Computed values

Crystal	Symmetry	Method	Theoretical band gap Eg [eV]
orthorhombic LaHfN2F	No. 74	HSE06	2.43